AlAgTe<sub>2</sub> [Pmn2<sub>1</sub>] | DFT (PBEsol) | density of electronic states g(E) within roughly 0.4 eV on either side of the Fermi level: 0.062 states/eV per atom
TiCaN<sub>2</sub> [Pmmn], silicon on the nitrogen site (SiN) (6-fold site), 1 in 16 | DFT (PBEsol) (remark: doubtful) | net spin magnetic moment per cell: 0.119 μB | largest local magnetic moment (spin contribution): 0.032 μB
Al<sub>2</sub>Ga<sub>4</sub>PSb<sub>2</sub>As<sub>3</sub> [P1] | DFT (PBEsol) | average electron effective mass: 0.07 mₑ
LiCsTeCl<sub>6</sub> [P312], neutral cesium self-interstitial (Cs<sub>i</sub>), 27-atom cell | HSE06 hybrid DFT | calculated largest E<sub>g</sub> near the Fermi energy: 2.905 eV | calculated energy gap between occupied and unoccupied states: 0.234 eV | net spin magnetic moment per cell: 1 μB | largest local magnetic moment (spin contribution): 0.142 μB
triclinic CaGe<sub>2</sub>O<sub>5</sub>, iridium on the germanium site (IrGe) (site 3 of 3), 1 in 8 | r2SCAN+rVV10 | net spin magnetic moment per cell: 1 μB | largest local magnetic moment (spin contribution): 0.436 μB
Zn<sub>4</sub>CdMgP<sub>4</sub> [C2/m] | HSE06 hybrid DFT (remark: doubtful: it includes the strain energy of another functional's geometry) | heat of formation: -0.30 eV/atom
ZnCdS<sub>2</sub> [P-4m2], (100)-oriented surface, 17.7 Å film | DFT-LDA | ionization energy: 5.97 eV
CoAsS [Pmn2<sub>1</sub>], (010)-oriented surface, 13.6 Å film | PBEsol+DMFT | largest paramagnetic-state d-shell local moment at long times: 0.309 μB | maximum instantaneous local moment of a d shell: 1.429 μB | quasiparticle mass enhancement: 1.435